First-principles data

a bilayer of H-WSeTe (Te-W-Se from the bottom) on H-WSeTe (Se-W-Te from the bottom) in AbA CbC stacking, sites lettered from the bottom, anions in capitals
functional: rev-vdW-DF2
remark: not checked against measurements
rigid-layer shear (C) mode frequency: 5.8 cm-1
rigid-layer compressional mode frequency: 21.0 cm-1

bilayer of GaSe-type GaInSe2 (Se-In-Ga-Se from the bottom) on GaSe-type GaInSe2 (Se-Ga-In-Se from the bottom) in AbbA BaaB stacking, sites lettered from the bottom, anions in capitals
functional: rev-vdW-DF2
remark: not checked against measurements
rigid-layer shear (C) mode frequency: 11.8 cm-1
rigid-layer compressional mode frequency: 24.7 cm-1

AbC AcB-stacked antiparallel heterobilayer of CdI2-type ZnCl2 (top) and PtS2 (bottom), sites lettered from the bottom, anions in capitals, strained to a common lattice
functional: r²SCAN+rVV10
remark: not checked against measurements; rough, as the fitted sliding curve is poor
rigid-layer shear (C) mode frequency: 17.1 cm-1